Simulation summary

The 197Au Mössbauer spectrum of Ba2RhAuZn6 [Fm-3m] was studied in r2SCAN, where its gold quadrupole splitting Δ equals 0.00 mm/s.
Within r2SCAN, Au-197 Mossbauer data on SrCaPtAu [F$\bar{4}$3m] is found to have a gold quadrupole splitting Δ of 0.00 mm/s.
Within r²SCAN+rVV10, Au-197 Mossbauer data on BaCaAuSb [F$\bar{4}$3m] is found to have a gold quadrupole splitting Δ of 0.00 mm/s.
Au-197 Mossbauer data on Nb$_{6}$RuAu [Pm$\bar{3}$] was studied in r2SCAN, where its gold quadrupole splitting Δ equals 0.00 mm/s.
Within r2SCAN, Au-197 Mossbauer data on half-Heusler LuAuSn is found to have a gold quadrupole splitting Δ of 0.00 mm/s.
The 197Au Mössbauer spectrum of TbNi4Au [F-43m] was studied in r2SCAN, where its gold quadrupole splitting Δ equals 0.00 mm/s.
Au-197 Mossbauer data on SrCa$_{3}$Au [Pm$\bar{3}$m] was studied in r2SCAN, where its gold quadrupole splitting Δ equals 0.00 mm/s.
Au-197 Mossbauer data on PdCuAuZn [F$\bar{4}$3m] was studied in r2SCAN, where its gold quadrupole splitting Δ equals 0.00 mm/s.
Within r2SCAN, Au-197 Mossbauer data on HfFe$_{4}$Au [F$\bar{4}$3m] is found to have a gold quadrupole splitting Δ of 0.00 mm/s.
Au-197 Mossbauer data on AuAsF$_{6}$ [F$\bar{4}$3m] was studied in r2SCAN, where its gold quadrupole splitting Δ equals 0.00 mm/s.